formula  case  method  remark  Ba 3d XPS chemical shift vs. Ba on the Hf site (q = -2) [eV]  Ba 3d initial-state CLS vs. Ba_Hf (q = -2) [eV]  core-hole screening contribution to the Ba 3d binding-energy shift with respect to substitutional Ba_Hf with charge -2 [eV]
monoclinic HfO2  F substituting for O paired with Ba substituting for Hf (F_O–Ba_Hf), charge -3, on the O site with 3 Hf at 2.04 to 2.14 Å, atom: Ba with 8 O at 2.37 to 3.33 Å and 1 F at 2.51 Å, part of the defect  r²SCAN ΔSCF  such values missed their lab check, which had only other elements  0.10  0.44  -0.34